r²SCAN+rVV10 gives Ca3Be4Zn2As6 [P-3m1, no. 164] (gap: HSE06, wavelength: 589, thickness: 500) a calculated Kane energy parameter of the lowest vertical band-to-band transition of 0.00 eV.